Computed values

Q: What does rev-vdW-DF2 give for Ag substituting for one Ti atom 0.6 Å beneath the Si/Ti-terminated (131) surface of C54 TiSi<sub>2</sub> (lattice parameters a < b < c)?
A: The height h of Ag above the top atoms of the bare surface is -0.58 angstrom, the Δr(Ag) relative to the lattice site is 0.19 angstrom, the Ag–Si NN distance is 2.60 angstrom, the Ag–Ti NN distance is 3.03 angstrom, the net charge on silver (Bader partitioning) is -0.33 e and the largest shift in a host atom's position is 0.31 angstrom.